vdW-DF-C09 run on AuPd4Hf (F-43m) finished: mean atomic volume = 16.1 Å^3/atom